- Cm(SO4)F [Pnma]: r2SCAN meta-GGA Bader partial charge averaged over Cm sites 2.34 e, average Bader charge of S 4.12 e, average Bader charge of O -1.42 e, average Bader charge of F -0.78 e